Computed values

Formula & Symmetry & Theory & Result \\
\hline
Lu$_{4}$B$_{3}$C$_{4}$ & P-1, triclinic & r2SCAN meta-GGA & mean net atomic charge of Lu from Bader analysis 1.82 e; mean net atomic charge of B from Bader analysis 0.74 e; mean net atomic charge of C from Bader analysis -2.38 e \\
Y$_{8}$Ge$_{3}$SeS$_{4}$ & R-3m, rhombohedral & r2SCAN meta-GGA & mean net atomic charge of Y from Bader analysis 1.77 e; mean net atomic charge of Ge from Bader analysis -2.09 e; mean net atomic charge of Se from Bader analysis -1.53 e; mean net atomic charge of S from Bader analysis -1.58 e \\